Relaxed structures from a DFT study of W on Ga's site in GaP (F-43m)

They can include metastable forms, forms that only their symmetry keeps from distorting, and reference structures, such as a clean host or a free molecule. Many lattices were held, and may come from another functional. Learned potentials proposed many of the starting structures, and made any amorphous part.

A supercell with the defect (107 Ga, 108 P and 1 W atoms, charge -1), relaxed in r2SCAN:
216
Lattice="0 0 16.3558 0 16.3559 0 -16.3559 0 0" pbc="T T T"
Ga -10.912 0 0
Ga -5.444 0 0
Ga -13.631 2.722 0.013
Ga -8.178 2.725 0
Ga 0 5.444 0
Ga -10.902 5.454 0.001
Ga -5.455 5.455 0
Ga -13.631 8.178 0
Ga -8.178 8.178 0.001
Ga -2.725 8.178 0
Ga -10.902 10.902 -0.001
Ga -5.454 10.902 0.001
Ga 0 10.912 0
Ga -8.178 13.631 0
Ga -2.721 13.632 0.014
P -15.013 1.339 1.342
P -1.338 15.014 1.342
P -9.542 1.363 1.363
P -4.087 1.363 1.365
P -12.26 4.096 1.363
P -6.815 4.089 1.364
P -1.363 4.087 1.365
P -14.993 6.814 1.362
P -9.539 6.817 1.363
P -4.089 6.815 1.364
P -12.267 9.541 1.363
P -6.817 9.539 1.363
P -1.363 9.542 1.363
P -14.992 12.268 1.364
P -9.541 12.267 1.363
P -4.096 12.261 1.363
P -12.268 14.992 1.364
P -6.814 14.993 1.362
Ga -13.631 0.012 2.725
Ga -8.178 0 2.725
Ga -16.343 2.722 2.725
Ga -10.905 2.727 2.726
Ga -5.447 2.721 2.721
Ga -2.721 5.447 2.721
Ga -13.629 5.451 2.727
Ga -8.177 5.451 2.725
Ga -10.904 8.179 2.725
Ga -5.451 8.177 2.725
Ga 0 8.178 2.725
Ga -13.635 10.909 2.721
Ga -8.179 10.905 2.725
Ga -2.727 10.905 2.726
Ga -10.909 13.635 2.721
Ga -5.451 13.629 2.727
Ga -0.012 13.631 2.725
Ga -2.722 16.342 2.724
P -12.26 1.365 4.096
P -6.815 1.364 4.09
P -1.364 1.364 4.087
P -14.993 4.096 4.095
P -9.54 4.09 4.09
P -4.088 4.088 4.088
P -12.266 6.816 4.09
P -6.815 6.815 4.089
P -1.364 6.815 4.09
P -14.992 9.541 4.089
P -9.541 9.541 4.089
P -4.09 9.54 4.09
P -12.268 12.268 4.088
P -6.816 12.266 4.09
P -1.365 12.26 4.096
P -14.992 14.992 4.087
P -9.541 14.992 4.089
P -4.096 14.993 4.095
Ga 0 0 5.444
Ga -2.721 2.721 5.446
Ga -5.45 5.45 5.45
Ga -10.906 10.906 5.45
Ga -13.635 13.635 5.447
Ga -10.902 0.001 5.454
Ga -5.454 -0.001 5.454
Ga -13.63 2.727 5.451
Ga -8.177 2.725 5.452
Ga -10.904 5.452 5.452
Ga 0.001 5.454 5.454
Ga -13.631 8.179 5.451
Ga -8.178 8.178 5.451
Ga -2.725 8.178 5.451
Ga -5.452 10.904 5.452
Ga -0.001 10.902 5.454
Ga -8.179 13.631 5.451
Ga -2.727 13.63 5.451
P -14.993 1.362 6.814
P -9.539 1.364 6.817
P -4.089 1.364 6.815
P -12.266 4.09 6.816
P -6.814 4.089 6.815
P -1.364 4.089 6.815
P -14.993 6.817 6.817
P -9.541 6.815 6.815
P -4.089 6.815 6.815
P -12.267 9.541 6.814
P -6.815 9.541 6.815
P -1.363 9.539 6.817
P -14.992 12.267 6.815
P -9.541 12.267 6.814
P -4.09 12.266 6.816
P -12.267 14.992 6.815
P -6.817 14.993 6.817
P -1.363 14.993 6.814
Ga -13.631 0 8.178
Ga -8.178 -0.001 8.178
Ga -2.725 0 8.178
Ga -10.905 2.725 8.178
Ga -5.451 2.725 8.177
Ga 0 2.725 8.178
Ga -13.631 5.451 8.179
Ga -8.178 5.451 8.178
Ga -2.725 5.451 8.177
Ga -10.905 8.178 8.178
Ga -5.451 8.178 8.178
Ga 0.001 8.178 8.178
Ga -13.631 10.904 8.177
Ga -8.178 10.905 8.178
Ga -2.725 10.905 8.179
Ga -10.905 13.631 8.177
Ga -5.451 13.631 8.179
Ga 0 13.631 8.178
P -12.266 1.364 9.541
P -6.818 1.364 9.538
P -1.362 1.362 9.542
P -14.992 4.089 9.541
P -9.541 4.089 9.541
P -4.089 4.089 9.54
P -12.267 6.815 9.541
P -6.815 6.815 9.541
P -1.364 6.817 9.539
P -14.992 9.539 9.539
P -9.541 9.541 9.541
P -4.089 9.541 9.541
P -12.266 12.266 9.54
P -6.815 12.267 9.541
P -1.364 12.267 9.541
P -14.993 14.993 9.542
P -9.539 14.992 9.539
P -4.089 14.992 9.541
Ga -10.902 -0.001 10.902
Ga -5.455 0 10.901
Ga 0 0 10.912
Ga -13.635 2.721 10.909
Ga -8.179 2.725 10.905
Ga -2.726 2.726 10.905
Ga -10.906 5.45 10.906
Ga -5.451 5.451 10.905
Ga 0 5.454 10.902
Ga -13.631 8.177 10.905
Ga -8.178 8.178 10.905
Ga -2.725 8.179 10.905
Ga -10.904 10.904 10.904
Ga -5.45 10.906 10.906
Ga 0.001 10.902 10.902
Ga -13.629 13.629 10.904
Ga -8.177 13.631 10.905
Ga -2.721 13.635 10.909
P -14.991 1.363 12.269
P -9.541 1.364 12.267
P -4.096 1.364 12.259
P -12.268 4.088 12.268
P -6.816 4.089 12.266
P -1.364 4.096 12.26
P -14.992 6.815 12.267
P -9.541 6.815 12.267
P -4.089 6.816 12.266
P -12.266 9.54 12.266
P -6.814 9.541 12.267
P -1.364 9.541 12.267
P -14.993 12.26 12.259
P -9.54 12.266 12.266
P -4.088 12.268 12.268
P -12.26 14.993 12.259
P -6.815 14.992 12.267
P -1.363 14.991 12.269
Ga -8.178 0 13.631
Ga -2.726 0.009 13.63
Ga -10.909 2.721 13.635
Ga -5.451 2.726 13.63
Ga -0.009 2.725 13.63
Ga -13.635 5.447 13.635
Ga -8.179 5.451 13.631
Ga -2.726 5.451 13.63
Ga -10.905 8.177 13.631
Ga -5.451 8.179 13.631
Ga 0 8.178 13.631
Ga -13.63 10.905 13.629
Ga -8.177 10.905 13.631
Ga -2.721 10.909 13.635
Ga -16.342 13.631 13.634
Ga -10.905 13.63 13.629
Ga -5.447 13.635 13.635
Ga -13.631 16.342 13.634
P -1.349 1.349 15.007
P -12.268 1.364 14.992
P -6.814 1.362 14.994
P -14.991 4.087 14.993
P -9.541 4.089 14.992
P -4.097 4.097 14.992
P -12.266 6.815 14.992
P -6.818 6.818 14.992
P -1.362 6.814 14.994
P -14.993 9.542 14.993
P -9.539 9.539 14.992
P -4.089 9.541 14.992
P -12.26 12.26 14.991
P -6.815 12.266 14.992
P -1.364 12.268 14.992
P -15.014 15.014 15.017
P -9.542 14.993 14.993
P -4.087 14.991 14.993
Ga -2.727 2.726 16.346
Ga -13.632 13.632 16.344
W -0.004 0.005 16.352
